Simulation summary

Sr2TeS (R-3m); EOM-CCSD; mean photon energy of the F-centre absorption band by equation-of-motion CCSD: 2.61 eV; position of the lowest-energy component of the F-center band from equation-of-motion CCSD: 2.134 eV; energy splitting ΔE of the F center's optical absorption band in EOM-CCSD: 0.72 eV
orthorhombic ZrAsSe (Immm), neutral missing Se atom (v_Se); r2SCAN+rVV10; vacancy-induced change in total magnetic moment: 0.00 μB